DFT results

[LAK + Landauer transport] Al substituting for Co at the Σ5 (310)[001] symmetric tilt grain boundary in fluorite CoSi2, solute coverage 1.12 atoms/nm² (remark: the same calculation in r2SCAN missed its lab check on pure metals' clean boundaries; a lower structure may exist; may not be converged): excess specific resistance relative to the clean boundary = 0.16 fΩ m², area-normalized resistance = 2.63 fΩ m², mean reflection coefficient for electrons = 67.4 %, area-normalised Landauer conductance, G/A = 0.2565 ×10¹⁵ S/m²
[r²SCAN + T-matrix and Boltzmann transport] 4H-SiC [P63mc], Hf on C's site, 4H polytype, hexagonal (h) C site, neutral, Hf relaxed off the site, like an interstitial beside a vacancy, 1e20 defects/cm³ (remark: this method missed its lab check): mean inverse phonon lifetime at 2 THz from the defect mass difference alone = 3.9 ns⁻¹, mean inverse phonon lifetime at 3 THz from the defect mass difference alone = 46 ns⁻¹, mean inverse phonon lifetime at 4 THz from the defect mass difference alone = 630 ns⁻¹, mean inverse phonon lifetime at 6 THz from the defect mass difference alone = 140 ns⁻¹, mean inverse phonon lifetime at 8 THz from the defect mass difference alone = 64 ns⁻¹, mean inverse phonon lifetime at 12 THz from the defect mass difference alone = 79 ns⁻¹
[one-shot HSE06 on r²SCAN+rVV10 orbitals and geometries] Pca2_1 HfO2 (101) slab in vacuum (8 cation layers), polar c axis, 3 O replaced with F (2 F per O) on each face of a 36 Å² surface cell (remark: not checked against measurements; includes the effect of the field from its faces' net charge; it may have no barrier to the lower form; only metastable): surface excess energy per unit area, averaged over the top and bottom surfaces and referenced to the crystal and free HF and H2O at 0 K = -0.686 J m⁻², relative energy (references: monoclinic P21/c bulk, free HF and free H2O, 0 K) = -122.9 meV per cation, E(products) − E(reactants) per O replaced by 2 F when the clean slab reacts with HF and liberates H2O = -1.982 eV
[r²SCAN+rVV10] hydrogenated amorphous silicon, with 10% H (modelled as H12Si108), reaction Si-Si + NH3 → Si-NH2 + H-Si of one molecule with one Si-Si bond, at one 2.33 Å bond picked as typical, with the attacked Si bonded to 4 Si, and the leaving Si to 4 Si at angles of 98°, 99° and 102° to the bond, with the molecule beside it, before it reacts (remark: a learned potential made the glass): interatomic distance between the attacked and leaving silicon atoms = 2.32 angstrom, internuclear distance r between the attacked silicon and the nitrogen of the attacking molecule = 5.36 angstrom, distance of the transferred hydrogen atom from the molecule's nitrogen atom = 1.02 angstrom, interatomic distance between the departing Si and the migrating H = 4.38 angstrom